AlN, vacancy–vacancy defect pair (V_Al–V_N), charge +1, spin 1/2, about C1 symmetry, nucleus: Al with 4 N at 1.87 to 1.90 Å, 1.87 Å from the atom with the most spin by DD-PBE0 on HSE06 geometries (remark: the isotropic part lacks core polarization) => ²⁷Al isotropic hyperfine coupling constant -28.1 MHz, ²⁷Al anisotropic hyperfine constant b (A∥ = a + 2b) 0.97 MHz
alpha-Al2O3 (R-3c), chromium atom occupying an aluminum lattice site (Cr_Al), charge 0, spin 3/2, about C3 symmetry, nucleus: Al with 6 O at 1.84 to 1.98 Å, 3.26 Å from the atom with the most spin, mean of 3 alike by r2SCAN on HSE06 geometries (remark: the isotropic part lacks core polarization) => ²⁷Al isotropic hyperfine coupling constant 3.23 MHz, ²⁷Al anisotropic hyperfine constant b (A∥ = a + 2b) 0.69 MHz